DFT results

(1 1 0) MnRh surface [Pm-3m], film thickness 12.7 Å / DFT (PBE) / magnetic moment 2.06 Bohr magnetons per atom